DFT results

MACE-MPA-0 (machine-learned potential) gives tetragonal MoMnNi<sub>2</sub> [I4/mmm] a G<sub>VRH</sub> of 91.49 GPa, a VRH Young's modulus of 235.3 GPa, a C11 of 234.6 GPa, a C12 of 140.1 GPa, a C13 of 145.6 GPa and a C33 of 341.9 GPa.
r²SCAN+SOC predicts that trigonal VPtSSe<sub>3</sub> [P3m1] (at the lattice parameters of TaPtSSe<sub>3</sub>) has a net magnetization of 0.18 Bohr magnetons per atom.
HSE06+D3(BJ) gives TaSn3Te8 [P-3m1] (remark: doubtful: it includes the strain energy of another functional's geometry) an E<sub>f</sub> of -0.14 eV per atom.
Tersoff (force field) predicts that 21R-SiC (-3% [1-100] uniaxial strain) has an E(ε) − E(0) of 13.30 meV/atom and an applied uniaxial stress (σ > 0 for tension) of -13.68 GPa.
vdW-DF gives triclinic Ba<sub>2</sub>Au<sub>4</sub>Sn<sub>2</sub>SeS<sub>5</sub>Te<sub>2</sub> [P1] (at the lattice parameters of Ba<sub>2</sub>Ag<sub>4</sub>Sn<sub>2</sub>SeS<sub>5</sub>Te<sub>2</sub>) a hole effective mass m<sub>h</sub>* harmonically averaged over directions of 0.905 mₑ.
r²SCAN-L predicts that bcc Ag has a mean density of states in a window of roughly ±0.2 eV centred on E<sub>F</sub> of 0.281 states/eV per atom and a ⟨v<sub>F</sub>⟩ of 14.03 10⁵ m/s.
r²SCAN+rVV10 predicts that MgMnRu4Ga2 [P4/mmm] (at 7.5 GPa) has an average volume per atom of 13.1 A^3/atom.
DFT (LDA) gives C6H2B2Cl2S4 [P-1] (at 2 GPa) a computed VBM–CBM gap of 2.66 eV.